Computed values

r²SCAN gives ZnSnSb2 (space group I-42d) (+3.6% biaxial strain in the (001) plane) (remark: without LO-TO splitting) a highest optical phonon frequency at Γ of 184 cm⁻¹. r²SCAN predicts that LaY₃Sb₂Se₂ (space group Pm) (-0.5% biaxial strain in the (100) plane) has an a of 7.448 Å, a lattice constant b of 4.288 Å, a c-axis lattice parameter of 7.429 Å, a density of 5.987 g/cm³, an average nearest-neighbor distance of 2.983 Å and a smallest first-neighbour distance of antimony of 3.026 Å.